DFT results

(H$_3$O)Fe(H$_5$O$_2$)F$_5$·2H$_2$O in Pc by r2SCAN+U+rVV10 shifted to the HSE06 gap => refractive index extrapolated to infinite wavelength 1.45, high-frequency dielectric constant 2.10, index of refraction at 589 nm 1.46, zero-frequency electronic birefringence Δn(0) 0.019, optical birefringence at 589 nm 0.018, Abbe value 61
chalcopyrite SnZnN$_2$ by r2SCAN shifted to the HSE06 gap => refractive index extrapolated to infinite wavelength 2.60, high-frequency dielectric constant 6.74, index of refraction at 589 nm 2.59, zero-frequency electronic birefringence Δn(0) 0.013, optical birefringence at 589 nm 0.011, optical absorption edge at 1 μm⁻¹ (direct transitions only) 1.19 eV